First-principles data

Formula  Space group  Case  Method  Remark  Surface formation energy [J/m²]
trigonal InGaAsSb  P3m1, no. 156  (11-20) surface plane, 6.5 Å thick film  optB88-vdW  doubtful: it includes the strain energy of another functional's geometry  0.53
tetragonal Ag₃Cu  P4/nmm, no. 129  (101) surface plane, 8.4 Å thick film  DFT-PBEsol  -  1.30
LaFeSi2  R-3m  (11-20) surface, 3.9 Å film  DFT-PBEsol  -  1.64
monoclinic SrGeN₂  P2₁/c, no. 14  (001) surface plane, 5.2 Å thick film  r2SCAN+SOC  doubtful: it includes the strain energy of another functional's geometry  1.27